Calculated properties

We ran r²SCAN on Sr3ScIn4 in P4/mmm, no. 123 and found that its nearest neighbours (Sc–In) is 3.13 Å and its nearest neighbours (Sr–In) is 3.48 Å. When Li4AmAs2 in R-3m is calculated with r²SCAN, the states at Fermi level with spin-orbit coupling is 0.38 per eV per atom. We ran r²SCAN on La3Ru2Sn2 in Immm, no. 71 and found that its volume is 28 Å³ per atom. When La6CoIrAu2 in P21/c, no. 14 is calculated with r²SCAN, the resistivity times mean free path along worst axis is 32.3 ×10⁻¹⁶ Ω m². When TlCaI3 in Cmcm, no. 63 is calculated with r2SCAN shifted to the HSE06 gap + spin-orbit coupling, the refractive index at long wavelengths is 2.16, the electronic permittivity is 4.66, the refractive index at 589 nm is 2.27, the birefringence at long wavelengths is 0.029, the birefringence at 589 nm is 0.035 and the Abbe number is 15. We ran r2SCAN shifted to the HSE06 gap on RbK2LiPb4 in Cmcm, no. 63 and found that its computed onset above band gap is 0.35 eV, its onset of direct absorption at 10 per μm is 1.14 eV, its direct absorption at 589 nm is 49 per μm and its efficiency of an ideal solar cell 0.5 μm thick by direct absorption is 7.6 %. We ran r²SCAN on La5Sn in C2/m, no. 12 and found that its width of hyperbolic range is 0.00 eV and its mean interband ε2 from 800 to 2500 nm is 54. We ran r²SCAN on Ca6TaO8 in Fm-3m, no. 225 and found that its net magnetic moment is 0.0 μB per atom.